## Ga2Ru (space group Fddd), Ge substituting for Ga, in the growth that favours it most
r²SCAN with HSE06 band edges results
formation energy with Fermi level in mid gap: 0.49 eV

## orthorhombic barium metasilicate, Ba-site vacancy, in the growth that favours it most
r²SCAN with HSE06 band edges results
remark: further charges may be stable
formation energy with Fermi level in mid gap: 1.11 eV

## Sc2Se2S (space group C2/m), S antisite on the Se site, in the growth that favours it most
r²SCAN with HSE06 band edges results
formation energy with Fermi level in mid gap: 0.06 eV

## SnPO3F (space group P21/c), interstitial F, in the growth that favours it most
r²SCAN+rVV10 with HSE06 band edges results
formation energy with Fermi level in mid gap: 0.82 eV